Calculated properties

Compound & Space group & System & Functional & Remark & Result \\
\hline
AsGa & - & interstitial hydrogen paired with a vacancy on the arsenic sublattice, charge +2, atom: As with 4 Ga at 2.40 to 2.50 Å, 4.0 Å from the defect & r2SCAN meta-GGA & - & QTAIM atomic charge of As in the ground state -0.65 e; change in As Bader charge relative to the perfect crystal 0.02 e \\
AlAs & - & oxygen replacing arsenic, charge -1, atom: As with 4 Al at 2.45 to 2.86 Å, 3.4 Å from the defect & r2SCAN meta-GGA & - & QTAIM atomic charge of As in the ground state -1.88 e; change in As Bader charge relative to the perfect crystal 0.11 e \\
α-quartz SiO2 & P3221 & As on Si's site next to interstitial O, charge -1, atom: As with 5 O at 1.73 to 1.80 Å, part of the defect & r2SCAN meta-GGA & - & QTAIM atomic charge of As in the ground state 2.77 e \\
CuAu-I ordered In$_{0.5}$Ga$_{0.5}$As & No. 115 & vacancy on the gallium sublattice paired with a vacancy on the arsenic sublattice, In and Ga in alternate (001) planes (the real alloy is mostly random), charge -2, atom: As with 1 Ga at 2.42 Å and 2 In at 2.59 Å, 2.3 Å from the defect & r2SCAN meta-GGA & the vacancy's electrons may be shared out unevenly & QTAIM atomic charge of As in the ground state -0.57 e; change in As Bader charge relative to the perfect crystal 0.12 e \\